First-principles data

La2NbO8Ta (C2); evGW0@r2SCAN; calculated electronic band gap: 5.91 eV
F8SrY2 (C2); HSE06; calculated electronic band gap: 8.89 eV
CHf2N4Ti3 (I4mm), (110) face, 4.4 Å film; HSE06; calculated electronic band gap: 0.00 eV
AlRu4Ta3 (R-3m), (11-20) face, 6.6 Å film; HSE06; calculated electronic band gap: 0.00 eV